Calculated properties

Crystal & Functional & Remark & Result \\
\hline
melt-quenched amorphous In$_{0.75}$Zn$_{0.13}$Ge$_{0.12}$O$_x$ & r2SCAN+rVV10 & a learned potential made the glass & high-frequency dielectric constant ε$_∞$ 4.29; static dielectric constant 14.6 \\
amorphous Sb23Ge14Se63 & r2SCAN+rVV10 & a learned potential made the glass & phonon heat capacity C$_v$(100 K) in the harmonic approximation 0.204 J/(g K); phonon heat capacity C$_v$(150 K) in the harmonic approximation 0.240 J/(g K); phonon heat capacity C$_v$(200 K) in the harmonic approximation 0.257 J/(g K); phonon heat capacity C$_v$(250 K) in the harmonic approximation 0.266 J/(g K); phonon heat capacity C$_v$(300 K) in the harmonic approximation 0.271 J/(g K); phonon heat capacity C$_v$(400 K) in the harmonic approximation 0.276 J/(g K) \\